Within the study of adsorption in HSE06+D4 (starting from r²SCAN's structures), the (001) face of orthorhombic rubidium graphite (RbC8) (Fddd) is found to have an oxygen adsorption energy E_ads at the HSE06-D4 level of 1.77 eV.
CaBi2 (Cmcm) was studied in r²SCAN+rVV10, where its shear modulus of elasticity equals 20 GPa and its elastic modulus equals 51 GPa.
tetragonal Ba2HfO4 (I4/mmm) was studied in HSE06, where its volume equals 16.7 Å³/atom.
Within r²SCAN, Ag2InGaO4 (P2/m) is found to have a theoretical density of 7.23 g/cm3, a ΔE vs. competing phases of 27 meV atom⁻¹ and an E_coh per atom of 4.08 eV per atom.